Formula	Symmetry	Case	Theory	Remark	Result
TaW2MoP4	P-6m2	-	HSE06	-	density of states within about 0.4 eV of the Fermi energy 0.319 states/eV per atom
YCuAl	P-62m	-	r²SCAN	-	density of states within about 0.4 eV of the Fermi energy 0.492 states/eV per atom
A15 Mo3Ir	-	Hf_Mo center, on 1 of 24 sublattice sites	HSE06	-	density of states within about 0.4 eV of the Fermi energy 0.869 states/eV per atom
Co2NiAgAl4	C2/m	Ir substituting for Co, 1 in 8	LDA	-	density of states within about 0.4 eV of the Fermi energy 0.463 states/eV per atom
Ti2AlC MAX phase	-	Mn_Al center, 12.5% Mn-doped	HISS	-	density of states within about 0.4 eV of the Fermi energy 0.276 states/eV per atom; spin polarization near the Fermi level 1.57 %; total spin moment m_s of the cell 4.616 μ_B; maximum site-projected spin moment 4.576 μ_B
Nb8CN4	P4/mmm	-	HSEsol	-	density of states within about 0.4 eV of the Fermi energy 0.439 states/eV per atom
AgAu5Zn3Ga6	P31m	middle impurity pair	PBEsol	-	density of states within about 0.4 eV of the Fermi energy 0.357 states/eV per atom
TiSi3TaC5	P3m1	-	LDA	-	density of states within about 0.4 eV of the Fermi energy 0.205 states/eV per atom
rhombohedral Sb	-	-	MN15-L	doubtful: the k-mesh, or the interpolation on it, may be too coarse	density of states within about 0.4 eV of the Fermi energy 0.143 states/eV per atom
TaW3Se6Te2	P-6m2	V_W^{0} center (next to 6 Se), 36 atoms/cell	LDA	-	density of states within about 0.4 eV of the Fermi energy 0.527 states/eV per atom
A15 V3Au	Pm-3n	Lu substituting for Au, 12.5% Lu	r2SCAN-L	-	density of states within about 0.4 eV of the Fermi energy 1.360 states/eV per atom
ZrMoAl6	P4/mmm	-	vdW-DF3-opt2	-	density of states within about 0.4 eV of the Fermi energy 0.404 states/eV per atom